{"formula": "Sb substituting for Si at the (114)[1-10] symmetric tilt grain boundary in C11b MoSi2", "case": "one solute atom per 0.81 nm²", "xc": "PBEsol", "remark": "not checked against measurements", "energy change on moving the solute from a substitutional site in bulk MoSi2 to the most stable segregation site [eV]": -1.00}